Calculated properties

GGA-PBEsol run on Au2AgIn (I-4m2) finished: direction-averaged ρλ = 10.67 10⁻¹⁶ Ω m², in-plane ρλ product = 9.972 10⁻¹⁶ Ω m², product of resistivity and electron mean free path along the c direction = 12.40 10⁻¹⁶ Ω m², polycrystalline Poisson's ratio ν (Hill average) = 0.403, longitudinal wave velocity of the polycrystalline aggregate = 3.374 km/s, aggregate shear-wave velocity VS = 1.359 km/s
r²SCAN run on Ca2RuIrGaSi (Pmm2), [010]–[100] shear strain: +4.5% finished: lowest zone-center optical phonon frequency (negative if imaginary) = 127.1 1/cm
SevenNet-0 (machine-learned potential) run on MnGaSi (I4/mmm) finished: heat of formation = -0.3 eV atom⁻¹
r²SCAN run on stannite-type Cu2CdSiTe4, +1% equibiaxial strain in (110) finished: theoretical Eg (direct) = 0.648 eV
GGA-PBEsol run on Ca2AgO6I (R3), +1.5% uniaxial strain along [1-100] finished: strain energy = 0.953 meV/atom, σ (uniaxial, tension positive) = 1.433 GPa
GGA-PBEsol run on TiN (P63/mmc) finished: longitudinal wave velocity of the polycrystalline aggregate = 8.955 km/s, aggregate shear-wave velocity VS = 4.658 km/s, Debye temperature derived from elastic moduli = 699.0 K; vs measured: TiN (Fm-3m): longitudinal speed of sound 9.4 km/s (Brillouin scattering), transverse speed of sound 5.72 km/s (Brillouin scattering); TiN (rock-salt (B1), Fm-3m): Debye temperature 636 K
HSE run on Hf2SnN (R-3m), constrained to the Ti2SnN lattice finished: electronic DOS in a window of about ±0.2 eV centered on the Fermi energy = 0.321 states/eV per atom, mean carrier speed at the Fermi energy = 7.850 10⁵ m/s
r²SCAN run on In2Te (C2/m), -3% equibiaxial strain in (001) (remark: doubtful) finished: strain energy = 13.09 meV/atom, average in-plane normal stress (+ tensile, − compressive) = -1.520 GPa